Within scalar-relativistic r²SCAN, an isolated He⁰–Ga⁰ atom pair (lowest electronic state found) is found to have an energy of the next electron configuration found above the lowest at 2.8 Å separation of 0.24 eV. Within rev-vdW-DF2, HfI4 adsorbed on TiN(111) terminated by a complete O layer on the sites of the next N layer (coverage 1.08 per nm², intact) (remark: an idealized termination; at best metastable, as a reacted form is lower in r2SCAN+rVV10; a bond of the surface opens) is found to have a shortest Hf(adsorbate)-O(surface) bond length of 2.01 Å.